{"formula": "RhSi (rhodium monosilicide)", "sg": "Pnma", "case": "C interstitial migration, along the [100] axis of maximum diffusivity", "xc": "r2SCAN + harmonic transition-state theory", "remark": "not checked against measurements", "common logarithm of the diffusion constant in m² s⁻¹ at 100 °C": -22.5, "common logarithm of the diffusion constant in m² s⁻¹ at 400 °C": -15.2, "common logarithm of the diffusion constant in m² s⁻¹ at 800 °C": -11.9, "activation energy for diffusion from the Arrhenius slope at 400 °C [eV]": 1.19, "common logarithm of the diffusion frequency factor D₀ in m²/s at 400 °C": -6.3}
{"formula": "gas-phase dissociation Se(tBu)2⁻ (in loosely held pieces) → Se(tBu) + tBu⁻", "xc": "ωB97M-V//ωB97X-D3(BJ)", "remark": "not checked against measurements; the ion is at best metastable", "ΔE of dissociation at 0 K [eV]": 2.26}
{"formula": "the reaction cyclo[C(O)CCHCHCCCH2CH2]* → CHCHCC(O)CH2CH2CC* on Ir(100)", "xc": "harmonic transition-state theory on r2SCAN+rVV10//rev-vdW-DF2", "remark": "the same calculation in rev-vdW-DF2 missed its lab check on barriers", "200 °C forward rate constant, log10(k/s⁻¹)": 3.6, "300 °C forward rate constant, log10(k/s⁻¹)": 5.3, "400 °C forward rate constant, log10(k/s⁻¹)": 6.5, "lg(k_rev/s⁻¹) at 300 °C": -3.0}
{"formula": "a-HfO2 with an areal fluorine density of 6.7×10¹⁴ cm⁻²", "case": "ligand transfer F* + HI → I* + HF, which hands I to a top Hf atom (originally bonded to 5 F and 1 O), periodic surface cell, 1.19 nm² in area", "xc": "r2SCAN+rVV10", "remark": "one patch of a glass that a learned potential made; the surface is metastable, as it has a lower form", "d(I-Hf) in the product for the intended bond [Å]": 3.51}
{"formula": "single Sb adatom at an A step (with a square microfacet) of Pt(111)", "xc": "transition-state theory on RPBE with PBEsol's prefactor", "remark": "the same calculation in r2SCAN+rVV10 missed its lab check on barriers", "hopping rate per path along the step edge, at its foot, at 25 °C [s⁻¹]": 120, "hopping rate per path along the step edge, at its foot, at 100 °C [s⁻¹]": 15000, "hopping rate per path along the step edge, at its foot, at 250 °C [s⁻¹]": 3.5e+06, "hopping rate per path along the step edge, at its foot, at 400 °C [s⁻¹]": 7.3e+07}
{"formula": "Si (elemental silicon)", "sg": "Fd-3m", "case": "substitutional Cd on the Si site at the 90° Shockley partial dislocation, Burgers vector 1/6⟨112⟩, line along ⟨110⟩, glide plane (111), core structure: glide set, with the double-period reconstruction, one defect per 15.4 Å of line", "xc": "dielectric-dependent r2SCAN hybrid on r2SCAN geometries", "remark": "the same calculation in r2SCAN missed its lab check", "binding energy to the dislocation (positive = attractive) for a mid-gap Fermi level, charge state 0 at the core and -1 in the bulk [eV]": 1.07}
{"formula": "the gas-phase protolysis Rh(CH2CHCH2)(CO)2 + PH3 → Rh(PH2)(CO)2 + CH3CHCH2", "xc": "CCSD(T)//ωB97X-D3(BJ)", "remark": "the same calculation in ωB97M-V missed its lab check on transition metals' reaction enthalpies", "molar reaction enthalpy Δ_rH at T = 298 K [kJ/mol]": 76.7}
{"formula": "the second transition state in the aqueous oxidation of the Si-Si bond of SiH-Si at a corner of a ten-atom cage cut from silicon and capped with H, as on a (111) face (a cluster model of silicon) by H2O2 with NH3", "case": "3 further explicit waters, etchant at 1 mol/L, its parts already together, multistep oxidation; at this point: Si-O forms, Si-Si breaks and O-O breaks", "xc": "B3LYP-D4/C-PCM", "Si–Si_LG distance (LG: leaving group) [Å]": 2.518, "imaginary frequency magnitude [cm⁻¹]": 292, "length of the forming Si–O bond [Å]": 2.611, "bond angle between the attacking and departing groups [deg]": 40}
{"formula": "Ge (Fd-3m) with V on 3.12% of the Ge sites (1.4×10²¹ cm⁻³)", "case": "periodic array of neutral dopants, at the undoped r2SCAN lattice, no spin-orbit coupling, conduction band edge taken at L", "xc": "LAK on r2SCAN geometries", "remark": "not checked against measurements; the mass is rough, as the band is strongly mixed", "band velocity at the Fermi surface normalized to the undoped band's (corrected for the dopant array's band folding)": 0.71}
{"formula": "amorphous InGaZnO_x (In/Ga/Zn molar ratio 4/2/3)", "case": "O atom (bonded to 2 Ga and 1 Zn; to 2 Ga and 2 Zn without the defect; 3.12 Å from the defect) at an O vacancy holding one H (charge -1; as H on metal; the missing O was bonded to 1 In, 1 Ga and 2 Zn; nearest metals Ga at 1.7 Å, Zn at 1.9 Å, Zn at 1.9 Å, In at 2.6 Å and Ga at 3.2 Å)", "xc": "r²SCAN", "remark": "such values missed their lab check; a learned potential made the glass; metals trap two of the electrons, and in HSE06 such forms are almost never as stable as charge +1", "oxygen-17 quadrupolar coupling C_Q [MHz]": 2.52, "EFG tensor asymmetry": 0.53}
{"formula": "α-cristobalite SiO2(101) with 4.9 single silanols per nm²", "case": "O atom (in C3H9O4Si; bonded to O and Si) of the adsorbed product of the step O-SiMe2(OMe)* + O3 → O-SiMe(OMe)(OOOMe)* (earlier: SiMe2(OMe)2 binds at O-H and loses OMe as MeOH), coverage 0.61 per nm²", "xc": "r2SCAN ΔSCF on r2SCAN+rVV10 geometries", "remark": "not checked against measurements; the product may have lower forms", "oxygen 1s binding energy shift excluding final-state relaxation (measured from O bonded to one neighbouring O in O3 vapour) [eV]": -1.20}
{"formula": "rutile tin(IV) oxide", "case": "substitutional Ni on the Sn site (NiSn), charge -1, spin 3/2, about D2h symmetry, nucleus: Ni with 6 O at 2.00 to 2.03 Å, part of the defect and with the most spin", "xc": "DD-PBE0 on HSE06 geometries", "remark": "transition-metal guests' couplings missed their lab check; the ground state is unsure; much of the isotropic part may be the PAW potential's error; the orbital term is left out, and may be large", "A_iso(⁶¹Ni) [MHz]": 72.5}
{"formula": "InP (indium monophosphide)", "case": "O interstitial (O_i), q = 0, point group C1, approximately Cs", "xc": "PBEsol at r2SCAN's lattice", "remark": "the defect has a further local mode, which wasn't calculated", "d(O–P) at the defect (64-atom host supercell, 1 k-point) [Å]": 1.592}
{"formula": "reaction HfH(cyclo[CCHCHCHCH])Cp(NH)* → Hf(cyclo[CCHCHCHCH])Cp(NH)* + H* on Hf/N-terminated HfN(100)", "xc": "harmonic transition-state theory on optB88-vdW//rev-vdW-DF2", "remark": "the same calculation in rev-vdW-DF2 missed its lab check on barriers", "200 °C forward rate constant, log10(k/s⁻¹)": 6.3, "300 °C forward rate constant, log10(k/s⁻¹)": 7.5, "400 °C forward rate constant, log10(k/s⁻¹)": 8.3, "log10(k_rev/s⁻¹) at 300 °C, per site at unit coverages": 10.3}
{"formula": "amorphous In-Zn oxide (In:Zn = 1:1)", "case": "Zn atom (bonded to 4 O at 1.97 to 2.08 Å), defect-free, quenched sample 6", "xc": "LAK on r2SCAN geometries", "remark": "such values missed their lab check; a learned potential made the glass", "nuclear quadrupole coupling constant C_Q of ⁶⁷Zn [MHz]": 31.9}
{"formula": "outward diffusion of B at the Si-terminated ZrSi2(021) surface", "case": "axes c < a < b, 1.6 B atoms/nm², from its most stable site 2.58 to 5.16 Å deep to that up to 2.58 Å deep", "xc": "RPBE + harmonic transition-state theory on rescaled rev-vdW-DF2 geometries and vibrations", "remark": "not checked against measurements; metastable, as a structure with a displaced host atom lies lower; the saddle leads to a state with a displaced host atom", "log10 of the rate coefficient in 1/s at 200 °C": 6.2, "log10 of the rate coefficient in 1/s at 300 °C": 7.3, "log10 of the rate coefficient in 1/s at 400 °C": 8.1}